First-principles data

r2SCAN+rVV10 shifted to the HSE06 gap predicts that Cs2CuBr4 (Pnma) has a RI at 589 nm (along a) of 1.97, a refractive index n along [010] at λ = 589 nm of 1.78 and a refractive index n in the crystallographic c direction at λ = 589 nm of 2.01.

DFT-r2SCAN gives trigonal Zr2HfBa3O9 (#164) a splitting of the top two valence bands of 0.00 eV.

r2SCAN+U gives monoclinic WNiCa2O6 (#14) an elastic tensor component C44 of 96.7 GPa, an elastic tensor component C55 of 79.3 GPa, an elastic tensor component C66 of 73.1 GPa, an elastic tensor component C15 of 3.4 GPa, an elastic tensor component C25 of -3.8 GPa and an elastic tensor component C35 of 9.3 GPa.

DFT-r2SCAN predicts that orthorhombic Sn2Pt (#58) has an average atomic basin volume of platinum from Bader analysis of 24.7 Å³ and an average atomic basin volume of tin from Bader analysis of 23.0 Å³.

r2SCAN + spin-orbit coupling predicts that cubic GaRuNbMg (#216) has an E_g (r2SCAN+SOC) of 0.67 eV.

DFT-HSE06 predicts that monoclinic ZnCsBr3 (#12) has a theoretical E_g^dir of 4.97 eV, a theoretical band-gap energy (incl. SOC) of 4.86 eV and a theoretical smallest direct gap including spin–orbit coupling (SOC) of 4.86 eV.

DFT-HSE06 predicts that C12H12CuN2O6S (C2/c) has a maximum absolute site-projected moment within Cu spheres of 0.76 μB.

DFT-r2SCAN gives tetragonal Zr3HfSb2 (#115) a mean Bader effective charge Q_B of Hf of 0.55 e, a mean Bader effective charge Q_B of Zr of 1.04 e and a mean Bader effective charge Q_B of Sb of -1.84 e.

DFT-r2SCAN gives orthorhombic In5CuPtLa (#44) a La-site V_zz of 11.6 ×10²¹ V/m², a quadrupole asymmetry parameter for lanthanum of 0.03, a La quadrupolar coupling constant C_Q (absolute value) of 57.6 MHz, a highest pure quadrupole resonance frequency of lanthanum of 12.3 MHz, a Cu-site V_zz of 1.63 ×10²¹ V/m² and a quadrupole asymmetry parameter for copper of 0.60.

DFT-r2SCAN gives rhombohedral Ti3NiS6 (#148) a maximum ρλ over the transport axes of 44.4 ×10⁻¹⁶ Ω m² and a current spin polarization of -30 %.

DFT-r2SCAN gives tetragonal TiZrSb (#139) a Zr 4d projected DOS at the Fermi level (states/eV per Zr atom) of 0.49, a Ti 3d projected DOS at the Fermi level (states/eV per Ti atom) of 0.69, a Sb 5s projected DOS at the Fermi level (states/eV per Sb atom) of 0.004 and a Sb 5p projected DOS at the Fermi level (states/eV per Sb atom) of 0.053.

r2SCAN+rVV10 gives triclinic C8H24La2O20P4 (#2) a C 2p PDOS per atom integrated over occupied states of 3.0, an occupied C 2p band center relative to the valence band maximum of -4.33 eV, a P 3p PDOS per atom integrated over occupied states of 1.3, an occupied P 3p band center relative to the valence band maximum of -5.55 eV, an O 2p PDOS per atom integrated over occupied states of 5.0 and an occupied O 2p band center relative to the valence band maximum of -3.54 eV.

DFT-r2SCAN predicts that monoclinic In9Pt13 (#12) has a mean Bader effective charge Q_B of Pt of -0.67 e and a mean Bader effective charge Q_B of In of 0.96 e.

r2SCAN+rVV10 predicts that C3H9IN6O (P-1) has a splitting of the top two valence bands of 0.06 eV.

DFT-r2SCAN predicts that trigonal Pd4Mg2Sc3 (#164) has a width of the hyperbolic region of 0.00 eV and an average interband dielectric loss factor ε″ over the 800–2500 nm band of 45.

DFT-r2SCAN gives orthorhombic BiB3O6 an average electron effective mass of 2.00 mₑ.